DFT results

r2SCAN+rVV10 gives the polar Pca2₁ phase of Hf0.5Zr0.5O2 with 12.5 cat.% Er and compensating vacancies on 3.12% of O sites (stress-free, one quasi-random Hf14Zr14Er4O62 cell) an average Bader charge per Er atom of 2.21 e, an average Bader charge per Hf atom of 2.72 e, an average Bader charge per Zr atom of 2.68 e and an average Bader charge per O atom of -1.36 e. r2SCAN+rVV10 predicts that monoclinic P21/c ZrO2 with 6.25% cation-site Er doping and 1.56% of O sites vacant for charge compensation (clamped to the polar phase's (001) plane at -2% biaxial strain, in its own lowest orientation, one quasi-random Zr30Er2O63 cell) has an average Bader charge per Er atom of 2.20 e, an average Bader charge per Zr atom of 2.67 e and an average Bader charge per O atom of -1.34 e.